First-principles data

[ωB97X-D3(BJ)] gaseous WF2Cl3⁻, triplet, anion of: trichlorodifluorotungsten: centre-to-ligand W–F distance = 1.879 angstrom, shortest distance from the central tungsten atom to a ligand chlorine atom = 2.292 angstrom, maximum centre-to-ligand W–Cl distance = 2.397 angstrom, Cl-W-Cl bond angle (min.) = 92 degrees, widest Cl–W–Cl angle = 176 degrees, smallest chlorine–tungsten–fluorine angle = 89 degrees
[ωB97X-D3(BJ)] gaseous WF2Cl3, name: trichlorodifluorotungsten: centre-to-ligand W–F distance = 1.821 angstrom, shortest distance from the central tungsten atom to a ligand chlorine atom = 2.225 angstrom, maximum centre-to-ligand W–Cl distance = 2.298 angstrom, Cl-W-Cl bond angle (min.) = 93 degrees, widest Cl–W–Cl angle = 175 degrees, smallest chlorine–tungsten–fluorine angle = 89 degrees
[PBE0-D3(BJ)] gaseous WF4: W-F bond distance, center to ligand = 1.821 angstrom, q(W) of the central atom, IAO = 1.69 e, Bader charge of the central W atom = 2.49 e
[ωB97X-D3(BJ)] pre-reaction complex of the gas-phase ligand exchange WF6 + AlCl3 → WClF5 + AlCl2F, spin-zero state: W–F distance (bond broken in the reaction) = 1.93 angstrom, MBO(W–F) for the bond broken during the reaction = 0.69, Al–Cl distance (bond broken in the reaction) = 2.09 angstrom, MBO(Al–Cl) for the bond broken during the reaction = 1.17, W–Cl separation for the bond created by the reaction = 4.10 angstrom, Mayer bond order of the W–Cl bond formed in the reaction = 0.03
[ωB97X-D3(BJ)] TS of the ligand exchange WF6(g) + Al(C2H5)3(g) → W(C2H5)F5(g) + Al(C2H5)2F(g), reaction path with spin multiplicity 1: r(W–F) for the bond being broken = 1.94 angstrom, bond order (Mayer) of the W–F bond undergoing cleavage = 0.70, r(Al–C) for the bond being broken = 2.00 angstrom, bond order (Mayer) of the Al–C bond undergoing cleavage = 0.89, r_W–C (forming bond) = 3.29 angstrom, Mayer bond index for the forming W-C bond = 0.19
[ωB97X-D3(BJ)] pre-reaction complex of the gas-phase ligand exchange WF6 + AlI3 → WF5I + AlFI2, spin-zero state: W–F distance (bond broken in the reaction) = 1.93 angstrom, MBO(W–F) for the bond broken during the reaction = 0.71, Al–I distance (bond broken in the reaction) = 2.45 angstrom, MBO(Al–I) for the bond broken during the reaction = 1.19, W–I separation for the bond created by the reaction = 4.43 angstrom, Mayer bond order of the W–I bond formed in the reaction = 0.03
[ωB97X-D3(BJ)] gas-phase reaction WF6 + cyclo[OSiH2OSiH2OSiH2OSiH2] → W(OSiH2OSiH2OSiH2OSiH2F)F5, second reactant: a molecular model of a siloxane ring of four Si; surface modeled: silica: distance between the W and F atoms of the reacting bond in the first reactant = 1.84 angstrom, Mayer bond order in reactant 1 of the W–F bond involved in the reaction = 1.09, atomic charge of W in the first reactant from Hirshfeld population analysis = 0.99 e, d(Si–O) of the reacting bond in the second reactant = 1.63 angstrom, Mayer bond order of the second reactant's reacting silicon–oxygen bond = 1.12, partial atomic charge (Hirshfeld) on the reacting silicon of the second reactant = 0.5 e
[ωB97X-D3(BJ)] WF6 + cyclo-(OSiH2OSiH2OSiH2) → W(OSiH2OSiH2OSiH2F)F5 transition state (gas phase), singlet path; second reactant: a molecular model of a siloxane ring of three Si; surface modeled: silica: r(W–F) for the bond being broken = 2.08 angstrom, bond order (Mayer) of the W–F bond undergoing cleavage = 0.49, r(Si–O) for the bond being broken = 1.94 angstrom, bond order (Mayer) of the Si–O bond undergoing cleavage = 0.56, r_W–O (forming bond) = 2.04 angstrom, Mayer bond index for the forming W-O bond = 0.69
[PBE0-D3(BJ)] gaseous WO2F2: W–F distance, centre to ligand = 1.842 angstrom, W–O distance, centre to ligand = 1.687 angstrom, partial charge on the central W from intrinsic atomic orbitals = 2.09 e, Bader charge of the central W atom = 3.02 e
[ωB97X-D3(BJ)] gas-phase reaction WF6 + cyclo[NHSiH2NHSiH2] → W(NHSiH2NHSiH2F)F5, second reactant: a molecular model of a silazane ring of two Si; surface modeled: silicon nitride: distance between the W and F atoms of the reacting bond in the first reactant = 1.84 angstrom, Mayer bond order in reactant 1 of the W–F bond involved in the reaction = 1.09, atomic charge of W in the first reactant from Hirshfeld population analysis = 0.99 e
[ωB97X-D3(BJ)] gaseous WF, name: tungsten monofluoride: r(W-F) = 1.899 angstrom
[ωB97X-D3(BJ)] the transition state of the gas-phase ligand exchange WF6 + Zn(C2H5)2 → W(C2H5)F5 + Zn(C2H5)F, singlet path: r(W–F) for the bond being broken = 1.89 angstrom, bond order (Mayer) of the W–F bond undergoing cleavage = 0.91, r(Zn–C) for the bond being broken = 2.00 angstrom, bond order (Mayer) of the Zn–C bond undergoing cleavage = 0.77, r_W–C (forming bond) = 2.91 angstrom, Mayer bond index for the forming W-C bond = 0.28
[PBE0-D3(BJ)] gaseous WF6(CO): W-F bond distance, center to ligand = 1.833 angstrom, W-C bond distance, center to ligand = 4.109 angstrom, q(W) of the central atom, IAO = 2.48 e, Bader charge of the central W atom = 3.57 e